Calculated properties

* β-BaZn2As2 (I4/mmm, no. 139): r²SCAN shear modulus μ 28 GPa, tensile modulus 71 GPa
* YTaGe (P4/nmm, no. 129): r²SCAN+rVV10 shear modulus μ 63 GPa, tensile modulus 160 GPa
* TaSiAs (P4/nmm): r²SCAN+rVV10 shear modulus μ 112 GPa, tensile modulus 278 GPa
* Sc2GaS (Cmcm, no. 63): r²SCAN shear modulus μ 60 GPa, tensile modulus 148 GPa